Simulation summary

We ran r2SCAN+rVV10 shifted to the HSE06 gap on RbSrBr2Cl [Cmcm] and found that its direct absorption edge (α = 1 μm⁻¹) is 5.99 eV, its calculated onset energy in excess of the band gap E_g is 0.16 eV, its direct absorption edge (α = 10 μm⁻¹) is 6.50 eV, its coefficient of direct absorption for 589 nm light is 0.00 per μm and its theoretical maximum power conversion efficiency of a 0.5 μm thick solar cell from direct absorption is 0.0 %.